When BaZrO3 [R-3] is calculated with DFT-LDA, the directional harmonic mean hole mass ⟨1/mh*⟩⁻¹ is 2.741 m0.
We ran r2SCAN+rVV10 on a neutral vacant sulfur site (site 3 of 3) in Mg2Zn2S3Se [Pm] (32-atom supercell, referenced to the pure elements) (remark: doubtful: it includes the strain energy of another functional's geometry) and found that its E_f is 4.42 eV.
When Rh substituting for Ir in MgIrZn2 [I4/mmm] (1 in 9) is calculated with HISS, the density of states within about 0.4 eV of the Fermi energy is 0.271 states/eV per atom.
When a neutral Ag vacancy (14-fold site) in SrAg8Ga4 [C2/m] (26-atom cell, from the pure elements) is calculated with hybrid DFT (HSE06) (remark: doubtful: it includes the strain energy of another functional's geometry), the E_f is 0.58 eV.
We ran SG4 on the (1 0 0) SrCuSF surface [P4/nmm] (5.8-Å-thick slab) and found that its ionization energy is 3.38 eV.
We ran PBEsol0 on a neutral vacant hydrogen site in CsKPdH4 [I-4m2] (56-atom supercell) and found that its computed energy gap between occupied and unoccupied states is 2.221 eV, its net spin magnetic moment per cell is 1 μ_B and its maximum local spin moment is 0.361 μ_B.
When a neutral Si-on-Pt antisite in EuPt2Si2 [Fmmm] (30-atom cell, from the pure elements) is calculated with hybrid DFT (HSE06) (remark: doubtful: it includes the strain energy of another functional's geometry), the E_f is 1.89 eV.
We ran DFT (PBEsol) on a neutral vacant magnesium site (site 2 of 2) in Mg3Hf2TiN6 [C2/m] (36-atom supercell, referenced to the pure elements) and found that its E_f is 5.67 eV.
We ran DFT (PBEsol) on Ta2WMo [P4mm] and found that its wavenumber of the lowest-lying optical phonon at the Brillouin zone centre (negative if imaginary) is 121.6 cm⁻¹.
We ran PET-OMat-S (machine-learned potential) on the (001) surface of Sc3GeS2 [Immm] (16.7 Å film) and found that its specific surface energy is 0.95 J/m².
We ran DFT (PBEsol) on PdTeSe [P21/m] and found that its length of lattice vector a is 4.908 angstrom, its unit-cell parameter b is 3.916 angstrom and its lattice parameter c is 6.727 angstrom.
We ran r2SCAN+rVV10 on a neutral vacant titanium site (next to 8 Ti) in Ti3In [Fm-3m] (32-atom supercell) and found that its density of states within about 0.4 eV of the Fermi energy is 0.860 states/eV per atom, its spin polarisation near the Fermi level is -14.04 %, its net spin magnetic moment per cell is 14.39 μ_B and its maximum local spin moment is 1.592 μ_B.